Formula  Space group  System  Method  Remark  Result
amorphous In$_2$O$_3$ (a-In$_2$O$_3$)  -  O atom (bonded to 3 In; 3.78 Å from the defect) at an O vacancy holding two H (charge +2; as one H on metal and a hydroxyl; the missing O was bonded to 4 In; nearest metals In at 2.0 Å, In at 2.3 Å, In at 2.4 Å, In at 2.9 Å and In at 4.0 Å)  r2SCAN  not checked against measurements; a learned potential made the glass; without the cell's charged background, about 0.2 eV higher per unit of positive charge; with the core hole its sign may differ  O 1s BE shift (initial state only) vs. mean O BE of the defect-free film -0.08 eV; defect-induced initial-state shift in the O 1s binding energy of the same atom 0.21 eV
N1 Ta1  P-6m2  cleavage through a sheet of Mn on Ta sites in the (10-10) plane, WC type, 2.95 Mn nm⁻² or 1 per 4 2D primitive cells, neutral, cut at 1.70 Å plane spacing, N/Ta terminations, Mn on the relaxed Ta-terminated side  r2SCAN  r2SCAN probably overstates the clean faces' magnetism  q$_{Bader}$(Mn) 1.16 e; shortest Mn-N interatomic distance 2.079 Å; vertical position of Mn with respect to the outermost host atom (positive outward) -0.32 Å; μ(Mn) 3.23 Bohr magnetons
fluorinated α-Al$_2$O$_3$(0001), θ(F) = 10.2 nm⁻²  -  reaction Al* + F* + HI(g) → AlI* + HF(g) at a top Al atom (originally bonded to 3 F and 3 O), with surface reconstruction, 1.37 nm² surface cell  HSE06-D3(BJ)//r2SCAN+rVV10  not checked against measurements; the surface has many rebuilt forms, and lower ones may exist  ligand-uptake reaction energy -0.30 eV
anatase TiO$_2$(001) hydroxylated to 4.7 terminal OH groups/nm²  -  surface O atom (bonded to Ti, and to Ta of the adsorbate; accepting an H bond from O; 0.1 Å above the adsorbate-free surface's top heavy atom) beside the adsorbed product of the step O-H* + Ta(NMe2)5 → O-Ta(NMe2)4* + HNMe2, adsorption density 0.78 nm⁻²  r2SCAN on r2SCAN+rVV10 geometries  the real surface's full reconstruction is left out; the product may have lower forms  ground-state QTAIM charge of O -1.17 e; Bader charge on core-ionised O, counting the hole's positive charge -0.74 e
clean Pt(111)  -  Mo atom (bonded to 2 O and 2 Cl, and to 2 Pt of the surface) of intact adsorbed MoO2Cl2, adsorption density 0.94 nm⁻²  PBEsol ΔSCF on r2SCAN+rVV10 geometries  not checked against measurements; partly dissociated, with a bond stretched by over 18%; less sure for a transition metal in a compound  work-function-corrected Mo 3d5/2 BE shift (adsorbate-free surface Φ added) relative to Mo coordinated by 2 O and 2 Cl in gas-phase MoO$_2$Cl$_2$ -3.73 eV
single Co adatom on Cu(100) with Pt in a quarter of its top layer  -  -  PBEsol  the same calculation in r2SCAN+rVV10 missed its lab check on metal adatoms; the added element's arrangement is assumed  ΔE$_{ads}$ from the free atom (negative = exothermic) -3.920 eV
wurtzite GaN  P63mc  Sr on Ga's site, charge +1, spin 1, about Cs symmetry, nucleus: Sr with 5 N at 2.30 to 3.00 Å, part of the defect, 2.34 Å from the atom with the most spin  HSE06  -  spin density integrated over the atom's Voronoi cell 0.093 electrons; PAW-sphere s spin population of the atom 0.020 electrons; l = 1 component of the spin population in the atom's PAW sphere 0.037 electrons; d-orbital spin population in the atom's PAW sphere 0.084 electrons; f-projected spin magnetization within the atom's PAW sphere 0.009 electrons
single cobalt adatom at a close-packed step of Rh(100)  -  -  transition-state theory on PBEsol  the same calculation in r2SCAN+rVV10 missed its lab check on barriers  single-path hop rate of a step-attached adatom along the step foot at 25 °C 0.52 s⁻¹; single-path hop rate of a step-attached adatom along the step foot at 100 °C 230 s⁻¹; single-path hop rate of a step-attached adatom along the step foot at 250 °C 230000 s⁻¹; single-path hop rate of a step-attached adatom along the step foot at 400 °C 1.1e+07 s⁻¹
Mo1 Si2  I4/mmm  Hf$_{\mathrm{Si}}$ center, chemical potentials bounded by the elemental phases or spontaneous vacancy formation, competing compounds not considered  optB86b-vdW on r2SCAN geometries  not checked against measurements; may not be converged with the cell's size  Hf impurity formation energy in the Mo-rich limit, referenced to bulk Hf 0.90 eV; Hf impurity formation energy in the Si-rich limit, referenced to bulk Hf 1.59 eV
zircon-type HfSiO$_4$  -  Ti$_{\mathrm{Hf}}$–F$_{\mathrm{O}}$ center, charge 0, spin 1/2, about Cs symmetry, nucleus: Hf with 8 O at 2.11 to 2.27 Å, 3.57 Å from the atom with the most spin  HSE06  -  spin density integrated over the atom's Voronoi cell 0.003 electrons; d-orbital spin population in the atom's PAW sphere 0.002 electrons
ordered Hf$_{0.5}$Zr$_{0.5}$O$_2$  Pc  V$_{\mathrm{O}}$–Mg$_{\mathrm{Hf}}$ center, polar orthorhombic phase, Hf and Zr in alternate (001) planes, charge -1, spin 1/2, on the O site with 2 Hf and 1 Zr at a mean 2.11 Å, about C1 symmetry, nucleus: Hf with 6 O at 2.01 to 2.23 Å, 3.58 Å from the atom with the most spin  r2SCAN on HSE06 geometries  -  spin density integrated over the atom's Voronoi cell 0.181 electrons
HfF$_4$(100) surface  -  reaction Hf* + 4 F* + 3 H2O(g) → Hf vacancy + HfF(OH)3(g) + 3 HF(g) at a top Hf atom (originally bonded to 6 F), A = 1.52 nm² per surface cell  r2SCAN+rVV10  this method missed its lab check on which materials etch  overall reaction energy per removed atom 5.26 eV
Mg1 O1  Fm-3m  C$_{\mathrm{O}}$ center, total magnetic moment 2 μB for q = +2 and 3 μB for q = +1  HSE06  one charge is never the lowest (negative U)  (+2/+1) defect level above the top of the valence band 1.25 eV; (+2/+1) defect level below the bottom of the conduction band 5.29 eV
dangling bond of O3≡Ge• type near the Ge(001)/GeO$_2$ interface  -  3.7 Å into the amorphous GeO2 from interface 2, total charge 0, reaction: Ge• + H2O → Ge-OH + H  r2SCAN+rVV10  one path at one site in one model; the released atom ends up bonded, not free; the reactants have a lower arrangement; not checked against measurements  ΔE$_{IS}$ vs. DB⁰ + H$_2$O(g) -0.57 eV
amorphous Al2O3 on amorphous InGaZn4O7  -  Sn on Zn's site with added H (charge +3; 6.2 Å into the amorphous InGaZn4O7 from the interface; nearest its centre are O at 1.4 Å, O at 1.7 Å and Zn at 2.0 Å) in a stack  PBEsol on HSE06 geometries  atoms' shifts narrowly missed their lab check; one small model of the interface; includes a wider rearrangement of the stack  defect-induced initial-state O 1s core-level shift for one atom 1.4 Å from the defect center 0.78 eV; defect-induced initial-state O 1s core-level shift for one atom 1.7 Å from the defect center 1.05 eV; defect-induced initial-state Zn 2p core-level shift for one atom 2.0 Å from the defect center 0.79 eV; defect-induced initial-state O 1s core-level shift for one atom 2.4 Å from the defect center 1.87 eV; defect-induced initial-state O 1s core-level shift for one atom 2.8 Å from the defect center 0.54 eV; defect-induced initial-state Zn 2p core-level shift for one atom 3.0 Å from the defect center 0.79 eV
monoclinic HfO$_2$  P2$_1$/c  F$_{\mathrm{i}}$–Sr$_{\mathrm{Hf}}$ center, charge -3, atom: O with 3 Hf at 1.97 to 2.85 Å, 1 O at 2.39 Å, 1 F at 2.41 Å and 1 Sr at 2.41 Å, 2.4 Å from the defect  PBEsol ΔSCF on r2SCAN geometries  such values missed their lab check  oxygen 1s core-electron binding energy minus its value at the same site in the defect-free lattice -1.43 eV; O 1s core-level shift with respect to the site-averaged pristine bulk value -1.67 eV